Calculated properties

compound & space group & system & method & remark & calculated band gap [eV] & observed \\
\hline
Ru$_2$Pt$_3$Ag & P4/mmm, #123 & on the lattice of Ru2Ni3Ag & DFT (LDA) & - & 0.0 & - \\
MnFe$_2$ZnN & P4/mmm, #123 & -1% biaxial strain in the (110) plane & rMS-RPBEl & - & 0.0 & - \\
YZr$_3$ & P$\bar{6}$m2, #187 & - & r2SCAN+SOC & - & 0.0 & - \\
Y$_2$Zn$_2$AsSbO$_2$ & P4mm, #99 & on the lattice of La2Zn2AsSbO2 & hybrid DFT (HSE06) & - & 1.0 & - \\
Ti$_4$RuCu & P4/mmm, #123 & on the lattice of Ti4RuAg & hybrid DFT (HSE06) & - & 0.0 & - \\
BaCa$_2$MgO & P4/mmm, #123 & on the lattice of BaSr2MgO & hybrid DFT (HSE06) & - & 0.0 & - \\
magnesium hexafluorostannate & Fm$\bar{3}$m, #225 & - & LC-ωPBE & - & 13.5 & - \\
MoPd$_6$Zn & P4/mmm, #123 & - & hybrid DFT (HSE06) & - & 0.0 & - \\
BaCa$_2$Ta$_2$O$_8$ & R3m, #160 & - & DFT (r2SCAN) & - & 4.7 & - \\
SrCu$_2$O$_2$ & I4$_1$/amd, #141 & +2% uniaxial strain along [001] & HSE03 & - & 2.9 & SrCu2O2 (I41/amd): band gap = 3.2 eV (p-type) \\
Heusler ZrRu$_2$Sn & - & +1% biaxial strain in the (001) plane, other dimensions held & MS-PBEl & doubtful: so small a gap may close between the k-points & 0.1 & - \\
ZnCu7 & Fm-3m & - & MS2 & - & 0.0 & - \\
Ti$_2$TaC$_3$ & Immm, #71 & - & hybrid DFT (HSE06) & - & 0.0 & - \\
ordered In$_{0.5}$Ga$_{0.5}$S & R3m, #160 & - & HSE06+D3(BJ) & - & 1.9 & - \\
Sc$_2$GeSe & P6$_3$/mmc, #194 & on the lattice of Sc2GeTe & hybrid DFT (HSE06) & - & 0.0 & - \\
Sc$_2$ZnGeO$_6$ & R3, #146 & - & HISS+SOC & - & 6.4 & - \\
ordered Sc$_{0.5}$Ga$_{0.25}$Al$_{0.25}$N & P2/m, #10 & +1% uniaxial strain along [100] & B3PW91 & doubtful: the step to a band edge, which was taken from another method's bands, may not hold here & 2.7 & - \\
CaN6 & Fddd & - & B3LYP+SOC & - & 5.1 & - \\
ordered W$_{0.25}$Mo$_{0.75}$ & Immm, #71 & - & HSE03 & - & 0.0 & - \\
InAl$_2$P$_3$ & Pmn2$_1$, #31 & - & MGGAC & - & 1.9 & - \\
ordered Ga$_{0.8}$Al$_{0.2}$P$_{0.8}$As$_{0.2}$ & Imm2, #44 & +0.8% biaxial strain in the (010) plane & WC & - & 1.3 & - \\
TiAl2 & Cmcm & on the lattice of MoAl2 & hybrid DFT (HSE06) & - & 0.0 & - \\
Sn2Pt2S6TeSe & Cm & - & PBEsol0 & - & 1.9 & - \\
MgNi$_2$B$_2$ & I4/mmm, #139 & - & HISS+SOC & - & 0.0 & - \\